Calculated properties

When the reaction C4H10N* + H2 → BuNH2 + H* at a full inhibitor layer of butylamine (bound by BuNH2 → C4H10N* + ½ H2; 5.9 per nm²) on Mo (110), bare (at a gas pressure of 10 Pa, in a 1.54 nm² simulation cell) is calculated with transition-state theory on r²SCAN+rVV10 (remark: this method missed its lab check on layers' densities and losses; a barrierless path may exist; a higher saddle may lie on the way), the lg(k_rev/s⁻¹), T = 250 °C is 9.0 and the lg of the reactive collision probability at the surface at 250 °C is -5.8.

When the reaction MoCl5 → MoCl4* + Cl* at a full inhibitor layer of aniline (bound by aniline + OH* → C6H6N* + H2O; 3.3 per nm²), less one molecule per cell, on hydroxyl-covered hexagonal La2O3(0001) (OH coverage 10.0 nm⁻²) (at a gas pressure of 10 Pa, in a 1.20 nm² simulation cell) is calculated with transition-state theory on r²SCAN+rVV10 (remark: not checked against measurements; a product has no bond to the surface, and might desorb; a surface atom is drawn up, over an unknown barrier; from a constrained structure, not a true saddle; other bonds change too; the slab has a lower form; the surface has many forms, and lower ones may exist; with estimated vibrations), the lg(k_rev/s⁻¹), T = 400 °C is 6.8.

We ran transition-state theory on rev-vdW-DF2//r²SCAN+rVV10 on the reaction [C6H5FN]* + MoCl5 → Cl* + [C6H5FN]MoCl4 at a full inhibitor layer of FC6H4NH2 (bound by FC6H4NH2 + OH* → C6H5NF* + H2O; 3.6 per nm²) on a-Al2O3 with a surface OH coverage of 7.2 per nm² (at a gas pressure of 10 Pa, in a 1.11 nm² simulation cell) (remark: not checked against measurements; from a constrained structure, not a true saddle; in the adsorbed product the ligand only bridges to the surface; one patch of a glass that a learned potential made; the constraint may raise the top; the slab has a lower form; with estimated vibrations) and found that its lg(k_rev/s⁻¹), T = 400 °C is 11.5.

We ran transition-state theory on rev-vdW-DF2//r²SCAN+rVV10 on the reaction C6H6N* + NH3 → aniline + NH2* at a full inhibitor layer of aniline (bound by aniline → C6H6N* + ½ H2; 2.7 per nm²) on W (110), bare (at a gas pressure of 10 Pa, in a 1.48 nm² simulation cell) (remark: r2SCAN+rVV10 missed its lab check on layers' densities and losses) and found that its lg(k_rev/s⁻¹), T = 250 °C is 13.0, its Arrhenius activation energy of the gaseous product's desorption step, 250 °C is 1.05 eV, its log10 of the first-order rate constant for desorption of the gaseous product in s⁻¹ at 250 °C is 9.4 and its lg of the reactive collision probability at the surface at 250 °C is -11.5.

We ran transition-state theory on rev-vdW-DF2//r²SCAN+rVV10 on the reaction O-H* + MoCl5 → O-MoCl4* + HCl at a full inhibitor layer of bis(dimethylamino)dimethylsilane (bound by SiMe2(NMe2)2 + H* → SiC4H12N* + C2H7N; 1.7 per nm²), less one molecule per cell, on a-HfO2 with a surface OH coverage of 6.7 per nm² (at a gas pressure of 10 Pa, in a 1.19 nm² simulation cell) (remark: not checked against measurements; an unconfirmed saddle; one patch of a glass that a learned potential made; with estimated vibrations) and found that its lg(k_rev/s⁻¹), T = 400 °C is 10.2 and its lg of the reactive collision probability at the surface at 400 °C is 0.0.

When the reaction HfCp(NMe2)3 → C11H22HfN3* + H* (by C-H scission; HfCp(NMe2)3 = (cyclopentadienyl)tris(dimethylamido)hafnium) at a full inhibitor layer of (dimethylamino)dimethyl(octyl)silane (bound by SiMe2(nOct)(NMe2) → SiC12H28N* + ½ H2; 1.3 per nm²) on Cu (111), bare (at a gas pressure of 10 Pa, in a 1.48 nm² simulation cell) is calculated with transition-state theory on optB88-vdW//r²SCAN+rVV10 (remark: not checked against measurements; a product has no bond to the surface, and might desorb; the inhibitors move aside, over an unknown barrier; with estimated vibrations), the lg(k_rev/s⁻¹), T = 250 °C is 9.9.

When the reaction HfCl4 → HfCl3* + Cl* on bare β-Mo2N(001) (at a gas pressure of 10 Pa, in a 1.44 nm² simulation cell) is calculated with transition-state theory on optB88-vdW//r²SCAN+rVV10 (remark: r2SCAN+rVV10 missed its lab check on sticking probabilities; its electronic state is in doubt; r2SCAN+rVV10's magnetism here may be an artefact; the product is barely a minimum; the slab has a lower form), the lg(k_rev/s⁻¹), T = 250 °C is 12.7.

We ran transition-state theory on r²SCAN+rVV10 on the reaction Mo(NMe2)3* + H2 → MoH(NMe2)2* + HNMe2 on amorphous MoO3 with 4.1 OH per nm² (a model of molybdenum's native oxide), carrying the product of O-H* + Mo(NMe2)4 → O-Mo(NMe2)3* + HNMe2 (at a gas pressure of 10 Pa, in a 1.46 nm² simulation cell) (remark: not checked against measurements; a spin crossing wasn't calculated; its electronic state is in doubt; one patch of a glass that a learned potential made; the precursor's own reaction is doubtful) and found that its lg(k_rev/s⁻¹), T = 250 °C is 4.7 and its lg of the reactive collision probability at the surface at 250 °C is -12.7.

When the reaction MoCl5 → MoCl4* + Cl* at a full inhibitor layer of aniline (bound by aniline → C6H6N* + ½ H2; 4.0 per nm²) on Ru(0001) with O adatoms occupying 25% of the hcp hollow sites in a (2×2) array (at a gas pressure of 10 Pa, in a 1.76 nm² simulation cell) is calculated with transition-state theory on optB88-vdW//r²SCAN+rVV10 (remark: not checked against measurements; each molecule is taken to wait as the bound ion; from a constrained structure, not a true saddle; the top may be a constrained point on the way into the layer; with estimated vibrations), the lg(k_rev/s⁻¹), T = 400 °C is 11.4.

When the reaction MoCl5 → MoCl4* + Cl* at a full inhibitor layer of butanethiol (bound by BuSH → C4H9S* + H*; 3.6 per nm²) on bare Si-Co-Si-terminated CoSi2(111) surface (at a gas pressure of 10 Pa, in a 1.10 nm² simulation cell) is calculated with transition-state theory on rev-vdW-DF2//r²SCAN+rVV10 (remark: not checked against measurements; a product has no bond to the surface, and might desorb; each molecule is taken to wait as the bound ion; from a constrained structure, not a true saddle; with estimated vibrations), the lg(k_rev/s⁻¹), T = 400 °C is 11.4.

We ran transition-state theory on rev-vdW-DF2//r²SCAN+rVV10 on the reaction Co(CO)2* + H2 → Co(CO)(H2)* + CO on TiN(111), with a full layer of O in the places of the next N, and H on one O in three, carrying the product of O-H* + CoCp(CO)2 → O-Co(CO)2* + CpH (at a gas pressure of 10 Pa, in a 0.93 nm² simulation cell) (remark: not checked against measurements; the precursor's own reaction is doubtful) and found that its lg(k_rev/s⁻¹), T = 250 °C is 11.6, its Arrhenius activation energy of the gaseous product's desorption step, 250 °C is 0.19 eV, its log10 of the first-order rate constant for desorption of the gaseous product in s⁻¹ at 250 °C is 12.5 and its lg of the reactive collision probability at the surface at 250 °C is -11.3.

We ran transition-state theory on r²SCAN+rVV10 on the reaction MoO2Cl2 → MoOCl2* + O* at a full inhibitor layer of pyridine (bound by pyridine → C5H4N* + ½ H2; 5.2 per nm²) on pristine cubic TaN(100), distorted (at a gas pressure of 10 Pa, in a 1.54 nm² simulation cell) (remark: not checked against measurements; the ideal slab's distortion is peculiar to this cell; the reference layer relaxed to a lower form; with estimated vibrations) and found that its lg(k_rev/s⁻¹), T = 400 °C is 0.2.

We ran transition-state theory on ωB97M-V//r²SCAN+rVV10 on the reaction O-H* + MoO2Cl2 → O-MoO2Cl* + HCl at a full inhibitor layer of trimethoxy(propyl)silane (bound by Si(nPr)(OMe)3 + H* → SiC5H13O2* + CH4O; 2.0 per nm²) on amorphous WO3 with 4.1 OH per nm² (a model of tungsten's native oxide) (1.46 nm² cell, gas at 10 Pa) (remark: not checked against measurements; a product has no bond to the surface, and might desorb; a surface atom is drawn up, over an unknown barrier; from a constrained structure, not a true saddle; one patch of a glass that a learned potential made; with estimated vibrations) and found that its lg(k_rev/s⁻¹), T = 400 °C is 10.2.

We ran transition-state theory on HSE06-D3(BJ)//r²SCAN+rVV10 on the reaction [C8H17O3P]H* + MoO2Cl2 → [C8H17O3P]MoO2Cl* + HCl at a full inhibitor layer of octylphosphonic acid (bound by OctPO3H2 + OH* → PC8H18O3* + H2O; 4.1 per nm²) on a-SiO2 with a surface OH coverage of 4.1 per nm² (at a gas pressure of 10 Pa, in a 1.45 nm² simulation cell) (remark: not checked against measurements; a chelated product may be lower; an unconfirmed saddle; one patch of a glass that a learned potential made; the slab has a lower form; with estimated vibrations) and found that its lg(k_rev/s⁻¹), T = 400 °C is 11.4.

When the reaction MoOCl4 → MoCl4* + O* on NH2/H-terminated Si(100)-(2×1) (one of each per dimer, all NH2 on the same side of the dimer row) (at a gas pressure of 10 Pa, in a 1.18 nm² simulation cell) is calculated with transition-state theory on rev-vdW-DF2//r²SCAN+rVV10 (remark: this method missed its lab check on sticking probabilities; with estimated vibrations), the lg(k_rev/s⁻¹), T = 250 °C is -7.3 and the lg of the reactive collision probability at the surface at 250 °C is -0.8.

We ran transition-state theory on rev-vdW-DF2//r²SCAN+rVV10 on the reaction Ru(tmm)(CO)3 → C7H5O3Ru* + H* (by C-H scission; Ru(tmm)(CO)3 = tricarbonyl(trimethylenemethane)ruthenium) on clean WC(0001) (W-terminated) (at a gas pressure of 10 Pa, in a 0.88 nm² simulation cell) (remark: this method missed its lab check on sticking probabilities; with estimated vibrations) and found that its lg(k_rev/s⁻¹), T = 250 °C is 3.6 and its lg of the reactive collision probability at the surface at 250 °C is 0.0.

We ran transition-state theory on r²SCAN+rVV10 on the reaction HfCl4 → HfCl3* + Cl* at a full inhibitor layer of butanethiol (bound by BuSH → C4H9S* + ½ H2; 5.4 per nm²), less one molecule per cell, on Pt (111), bare (at a gas pressure of 10 Pa, in a 1.67 nm² simulation cell) (remark: not checked against measurements; from a constrained structure, not a true saddle; the inhibitors move aside, over an unknown barrier; the top may be a constrained point on the way into the layer; with estimated vibrations) and found that its lg(k_rev/s⁻¹), T = 250 °C is 8.8.

When the reaction Si-H* + MoF6 → Si-F* + MoHF5 on β-Si3N4(0001) with Si-H and NH surface densities of 6.0 and 6.0 nm⁻² (at a gas pressure of 10 Pa, in a 1.50 nm² simulation cell) is calculated with transition-state theory on optB88-vdW//r²SCAN+rVV10 (remark: r2SCAN+rVV10 missed its lab check on sticking probabilities), the lg(k_rev/s⁻¹), T = 250 °C is 2.5 and the lg of the reactive collision probability at the surface at 250 °C is -8.4.

We ran transition-state theory on HSE06-D3(BJ)//r²SCAN+rVV10 on the reaction O-H* + Ru(EtCp)2 → O-Ru(EtCp)* + EtCpH (Ru(EtCp)2 = bis(ethylcyclopentadienyl)ruthenium) at a full inhibitor layer of (dimethylamino)trimethylsilane (bound by SiMe3(NMe2) + H* → SiC3H9* + C2H7N; 2.3 per nm²), less one molecule per cell, on hydroxylated rutile-type SnO2(110) with 4.7 μ1-OH and 4.7 μ2-OH per nm² (at a gas pressure of 10 Pa, in a 1.29 nm² simulation cell) (remark: not checked against measurements; from a constrained structure, not a true saddle; sensitive to the slab's thickness; with estimated vibrations) and found that its lg(k_rev/s⁻¹), T = 250 °C is 4.3 and its log₁₀ of the forward reaction rate per surface site (s⁻¹) at 250 °C, back reaction ignored is -15.8.

When the reaction Ru(acac)2(CO)2 → C12H13O6Ru* + H* (by C-H scission; Ru(acac)2(CO)2 = bis(acetylacetonato)dicarbonylruthenium) on bare Co(0001) (1.47 nm² cell, gas at 10 Pa) is calculated with transition-state theory on rev-vdW-DF2//r²SCAN+rVV10 (remark: this method missed its lab check on sticking probabilities; a higher saddle may lie on the way; an unconfirmed saddle; from a constrained structure, not a true saddle), the lg(k_rev/s⁻¹), T = 250 °C is 7.4 and the lg of the reactive collision probability at the surface at 250 °C is 0.0.

When the reaction Ru(EtCp)(dmpd) → C14H19Ru* + H* (by C-H scission; Ru(EtCp)(dmpd) = (2,4-dimethylpentadienyl)(ethylcyclopentadienyl)ruthenium) on bare C54-TiSi2(001) slab (at a gas pressure of 10 Pa, in a 1.57 nm² simulation cell) is calculated with transition-state theory on rev-vdW-DF2//r²SCAN+rVV10 (remark: this method missed its lab check on sticking probabilities; a higher saddle may lie on the way; other bonds change too; the slab has a lower form; with estimated vibrations), the lg(k_rev/s⁻¹), T = 250 °C is -1.7.

We ran transition-state theory on r²SCAN+rVV10 on the reaction MoF6 → MoF5* + F* on bare Ir(111) (1.02 nm² cell, gas at 10 Pa) (remark: this method missed its lab check on sticking probabilities; a higher saddle may lie on the way; the product is barely a minimum; the saddle may be that of another motion) and found that its lg(k_rev/s⁻¹), T = 250 °C is 12.2.

When the reaction MoF6 → MoF5* + F* on bare NiAl(110) (0.92 nm² cell, gas at 10 Pa) is calculated with transition-state theory on rev-vdW-DF2//r²SCAN+rVV10 (remark: this method missed its lab check on sticking probabilities; a higher saddle may lie on the way; a lower path may exist; other bonds change too), the lg(k_rev/s⁻¹), T = 250 °C is 8.1 and the lg of the reactive collision probability at the surface at 250 °C is 0.0.

When the reaction O-H* + MoO2Br2 → O-MoO2Br* + HBr on amorphous-like RuO2 layer on Ru(0001) with 3.8 surface OH per nm² (modelling Ru's native oxide) (at a gas pressure of 10 Pa, in a 1.57 nm² simulation cell) is calculated with transition-state theory on optB88-vdW//r²SCAN+rVV10 (remark: r2SCAN+rVV10 missed its lab check on sticking probabilities; its electronic state is in doubt; one patch of a glass that a learned potential made; the product isn't quite the equation's), the lg(k_rev/s⁻¹), T = 250 °C is 12.0.

We ran transition-state theory on ωB97M-V//r²SCAN+rVV10 on the reaction MoF6 → MoF5* + F* (with one of the surface's O pulled off it and onto the Mo) on a-InGaZnO4 with a surface OH coverage of 6.9 per nm² (at a gas pressure of 10 Pa, in a 1.16 nm² simulation cell) (remark: r2SCAN+rVV10 missed its lab check on sticking probabilities; a lower, reacted state exists; an approximate top, which may be no true saddle; one patch of a glass that a learned potential made; other bonds change too; the saddle covers only part of the step; the saddle may be that of another motion; the slab has a lower form; with estimated vibrations) and found that its lg(k_rev/s⁻¹), T = 250 °C is 10.8.

When the reaction Ge-H* + MoF6 → Ge-F* + MoHF5 on H-passivated Ge(100)-2×1 with each dimer atom bonded to one H (at a gas pressure of 10 Pa, in a 1.28 nm² simulation cell) is calculated with transition-state theory on HSE06-D3(BJ)//r²SCAN+rVV10 (remark: r2SCAN+rVV10 missed its lab check on sticking probabilities; a higher saddle may lie on the way; the path was followed in a higher electronic state), the lg(k_rev/s⁻¹), T = 250 °C is 9.4 and the lg of the reactive collision probability at the surface at 250 °C is -7.7.

We ran transition-state theory on optB88-vdW//r²SCAN+rVV10 on the reaction MoCl5 → MoCl4* + Cl* at a full inhibitor layer of 3-hexyne (bound by hexyne + H* → C6H11*; 2.8 per nm²) on native oxide of Co metal (wurtzite CoO(0001) model, 5.7 bridging OH groups per nm²) (at a gas pressure of 10 Pa, in a 1.40 nm² simulation cell) (remark: not checked against measurements; from a constrained structure, not a true saddle; its electronic state is in doubt; this method nearly closes the oxide's gap; with estimated vibrations) and found that its lg(k_rev/s⁻¹), T = 400 °C is 4.7.